Computed values

optB88-vdW//r²SCAN+rVV10 run on amorphous Si3N4 film surface with NH2 and NH site densities of 4.3 and 4.3 nm⁻², respectively, reaction [C6H4N3]* + MoO2Cl2 → Cl* + [C6H4N3]MoO2Cl at a full inhibitor layer of benzotriazole (bound by benzotriazole + NH2* → C6H4N3* + NH3; 3.4 per nm²), 1.16 nm² supercell (remark: not checked against measurements; an unconfirmed saddle; its edge-sharing tetrahedra may be unusually reactive; one patch of a glass that a learned potential made; the slab has a lower form) finished: TS energy relative to separated reactants = 0.60 eV, ΔE‡ (from the adsorbed state) = 1.47 eV
optB88-vdW//r²SCAN+rVV10 run on amorphous Al2O3 with 7.2 OH per nm², reaction MoCl5 → MoCl4* + Cl* at a full inhibitor layer of hexafluoroacetylacetone (enol) (bound by Hhfac + OH* → C5HO2F6* + H2O; 2.7 per nm²), less one molecule per cell,, 1.11 nm² cell (remark: not checked against measurements; one patch of a glass that a learned potential made; the slab has a lower form) finished: TS energy relative to separated reactants = -0.46 eV, ΔE‡ (from the adsorbed state) = 0.51 eV, inhibitor-induced shift in transition-state energy (inhibited minus uninhibited surface, each at its best site) = 1.13 eV
r²SCAN+rVV10 run on amorphous HfO2 with 6.7 OH per nm², reaction O-H* + Hf(MeCp)2Me2 → O-Hf(MeCp)2Me* + CH4 (Hf(MeCp)2Me2 = dimethylbis(methylcyclopentadienyl)hafnium) at a full inhibitor layer of aniline (bound by aniline + OH* → C6H6N* + H2O; 4.2 per nm²), 1.19 nm² cell (remark: not checked against measurements; from a constrained structure, not a true saddle; one patch of a glass that a learned potential made) finished: TS energy relative to separated reactants = 4.38 eV, inhibitor-induced shift in transition-state energy (inhibited minus uninhibited surface, each at its best site) = 4.90 eV
r²SCAN+rVV10 run on clean W(110) surface, reaction nPrCOOH → C4H7O2* + H* (by C-H scission; nPrCOOH = butanoic acid), 1.13 nm² supercell (remark: this method missed its lab check on barriers) finished: TS energy relative to separated reactants = -1.68 eV
rev-vdW-DF2//r²SCAN+rVV10 run on amorphous SiO2 with 4.1 OH per nm², reaction O-H* + HfCp(NMe2)3 → O-Hf(C5H5)(NMe2)2* + HNMe2 (HfCp(NMe2)3 = (cyclopentadienyl)tris(dimethylamido)hafnium) at a full inhibitor layer of methanesulfonic acid (bound by MeSO3H + OH* → CH3SO3* + H2O; 3.4 per nm²), 1.45 nm² cell (remark: not checked against measurements; from a constrained structure, not a true saddle; one patch of a glass that a learned potential made; the slab has a lower form) finished: TS energy relative to separated reactants = 1.73 eV, ΔE‡ (from the adsorbed state) = 2.41 eV, inhibitor-induced shift in transition-state energy (inhibited minus uninhibited surface, each at its best site) = 3.20 eV
r²SCAN+rVV10 run on clean Ru(0001) surface, reaction Hf(MeCp)2Me(OMe) → C14H19HfO* + H* (by C-H scission; Hf(MeCp)2Me(OMe) = methoxo(methyl)bis(methylcyclopentadienyl)hafnium) at a full inhibitor layer of pyridine (bound by pyridine → pyridine*; 2.5 per nm²), less one molecule per cell,, 1.57 nm² supercell (remark: not checked against measurements; an unconfirmed saddle) finished: TS energy relative to separated reactants = -1.28 eV, ΔE‡ (from the adsorbed state) = 0.25 eV, inhibitor-induced shift in transition-state energy (inhibited minus uninhibited surface, each at its best site) = 1.05 eV
rev-vdW-DF2//r²SCAN+rVV10 run on amorphous TiO2 with 4.1 OH per nm², reaction O-H* + MoCl5 → O-MoCl4* + HCl at a full inhibitor layer of (dimethylamino)trimethylsilane (bound by SiMe3(NMe2) + H* → SiC3H9* + C2H7N; 3.4 per nm²), less one molecule per cell,, 1.46 nm² cell (remark: not checked against measurements; one patch of a glass that a learned potential made) finished: TS energy relative to separated reactants = -0.03 eV, ΔE‡ (from the adsorbed state) = 0.71 eV, inhibitor-induced shift in transition-state energy (inhibited minus uninhibited surface, each at its best site) = 0.67 eV, final-state energy with products adsorbed, relative to reactants at infinite separation = -1.19 eV, overall reaction energy, separated reactants to separated products = -0.91 eV
rev-vdW-DF2//r²SCAN+rVV10 run on TiN(100) (clean surface), reaction Ru(dmbd)(CO)3 → Ru(dmbd)(CO)2* + CO* (Ru(dmbd)(CO)3 = tricarbonyl(2,3-dimethylbutadiene)ruthenium) at a full inhibitor layer of aniline (bound by aniline → C6H6N* + ½ H2; 4.5 per nm²), less one molecule per cell,, 1.78 nm² supercell (remark: not checked against measurements) finished: TS energy relative to separated reactants = 0.95 eV, ΔE‡ (from the adsorbed state) = 1.21 eV, inhibitor-induced shift in transition-state energy (inhibited minus uninhibited surface, each at its best site) = 1.51 eV, final-state energy with products adsorbed, relative to reactants at infinite separation = 0.89 eV
HSE06-D3(BJ)//r²SCAN+rVV10 run on hydroxylated ZrO2(-111) in the monoclinic phase, with 4.5 bridging OH/nm², reaction O-[C3H9Si]* + HfCl4 → O-HfCl3* + [C3H9Si]Cl at a full inhibitor layer of (dimethylamino)trimethylsilane (bound by SiMe3(NMe2) + H* → SiC3H9* + C2H7N; 3.0 per nm²), 1.33 nm² supercell (remark: not checked against measurements; the top may be a constrained point on the way into the layer) finished: TS energy relative to separated reactants = 0.32 eV
r²SCAN+rVV10 run on clean Mo(110) surface, reaction MoO2Cl2 → MoOCl2* + O* at a full inhibitor layer of hexafluoroacetylacetone (enol) (bound by Hhfac → C5HO2F6* + ½ H2; 2.6 per nm²), 1.54 nm² supercell (remark: not checked against measurements; other bonds change too; the inhibitors move aside, over an unknown barrier; the top may be a constrained point on the way into the layer) finished: TS energy relative to separated reactants = 0.52 eV, inhibitor-induced shift in transition-state energy (inhibited minus uninhibited surface, each at its best site) = 5.68 eV
PBE0-D3(BJ) on r²SCAN+rVV10 geometries run on amorphous hydrogenated silicon carbonitride (a-SiCN:H) containing 39 at.% hydrogen (Si36N22C28H54 model), reaction Si-C + H2 → Si-H + H-C of one molecule with one Si-C bond, at a single typical bond 1.85 Å long, where the attacked Si has 1 Si–H, 1 Si–N and 2 Si–C bonds and the leaving C has 1 C–H and 3 C–Si bonds, the reacting one at 106°, 110° and 116° to the others (remark: barely checked against measurements; the glass is a bond-switching model; other bonds change too; probably about 0.2 eV too low, to judge by coupled cluster on molecules) finished: saddle-point energy (isolated molecule + pristine glass taken as zero) = 3.09 eV, ETS − E(lowest state of the molecule beside the bond) = 3.22 eV
optB88-vdW//r²SCAN+rVV10 run on bare C54-TiSi2(001), reaction Ru(tmm)(CO)3 → Ru(tmm)(CO)2* + CO* (Ru(tmm)(CO)3 = tricarbonyl(trimethylenemethane)ruthenium) at a full inhibitor layer of butanethiol (bound by BuSH → C4H9S* + H*; 5.1 per nm²), less one molecule per cell,, 1.57 nm² cell (remark: not checked against measurements; from a constrained structure, not a true saddle; the slab has a lower form) finished: TS energy relative to separated reactants = 0.70 eV, ΔE‡ (from the adsorbed state) = 1.31 eV, inhibitor-induced shift in transition-state energy (inhibited minus uninhibited surface, each at its best site) = 2.89 eV